First-principles data

Crystal & Space group & Case & Functional & Remark & Result \\
\hline
Σ3 (111)[1-10] symmetric tilt grain boundary in diamond-cubic Ge & - & - & hybrid DFT (HSE06) & from thin grains and few k-points, so it can be tenths of an eV off & calculated E$_g$ 0.71 eV; topmost occupied level with respect to the bulk VBM -0.01 eV; lowest empty level relative to the bulk CBM 0.01 eV \\
the Σ11 (113)[1-10] symmetric tilt grain boundary in diamond-cubic C & - & - & hybrid DFT (HSE06) & from thin grains and few k-points, so it can be tenths of an eV off & calculated E$_g$ 5.19 eV; topmost occupied level with respect to the bulk VBM -0.22 eV; lowest empty level relative to the bulk CBM -0.39 eV \\
Si & Fd$\bar{3}$m, #227 & ordered substitutional alloy with As occupying 1/32 of the Si sites, cell formula Si$_{31}$As, SG I$\bar{4}$3m, charge 0, shear plane (111), shear direction [11$\bar{2}$], other σ$_{ij}$ = 0 & DFT (r2SCAN) & on a coarse k-mesh that may miss the band edges & E$_g$ at the highest stress reached in r2SCAN (highest filled to lowest empty state, 0 if the impurity supplies carriers) 0.00 eV \\
AlN & P6$_3$mc, #186 & wurtzite, uniaxial compression along [0001], all other stress components relaxed & HSE06 on r²SCAN geometries & on a coarse k-mesh that may miss the band edges & band gap at the r2SCAN maximum stress 5.20 eV \\
GaN & P6$_3$mc, #186 & hexagonal wurtzite, hydrostatic pressure held at 8 GPa, shear in the (0001)[1$\bar{1}$00] system, other stresses kept at their hydrostatic values, stress and strain zeroed after pressurization & HSE06 on r²SCAN geometries & on a coarse k-mesh that may miss the band edges & band gap at the r2SCAN maximum stress 2.30 eV \\
MgO & Fm$\bar{3}$m, #225 & cleavage along the (110) plane, cleavage across an interplanar gap of 1.48 Å, exposing Mg and O atoms on each side & DFT (r2SCAN) & on a k-mesh that may miss the band edges & calculated E$_g$ (rigid opening δ = 1.05 Å) 3.42 eV; calculated E$_g$ (rigid opening δ = 1.4 Å) 2.81 eV; calculated E$_g$ (rigid opening δ = 1.9 Å) 2.23 eV; calculated E$_g$ (rigid opening δ = 2.6 Å) 1.85 eV; calculated E$_g$ (rigid opening δ = 3.6 Å) 1.75 eV \\
SiC & P6$_3$mc, #186 & decohesion at a (0001) layer of interstitial hydrogen atoms, polytype 4H, H areal density 12.2 atoms/nm² (1 per primitive in-plane cell), uncharged cell, interlayer spacing 1.89 Å at the cut, Si and C terminations on opposite sides & DFT (r2SCAN) & the guests by themselves already part the crystal; on a k-mesh that may miss the band edges & calculated E$_g$ (rigid opening δ = 0.25 Å) 1.34 eV; calculated E$_g$ (rigid opening δ = 0.45 Å) 1.38 eV; calculated E$_g$ (rigid opening δ = 0.65 Å) 1.40 eV; calculated E$_g$ (rigid opening δ = 0.9 Å) 1.41 eV; calculated E$_g$ (rigid opening δ = 1.4 Å) 1.42 eV; calculated E$_g$ (rigid opening δ = 2.2 Å) 1.41 eV \\
InP & F-43m & under a constant hydrostatic tension of 2 GPa, in tension along [100], other stresses relaxed, stress and strain counted from the hydrostatic state & HSE06 on r²SCAN geometries & on a coarse k-mesh that may miss the band edges & band gap at the r2SCAN maximum stress 0.00 eV \\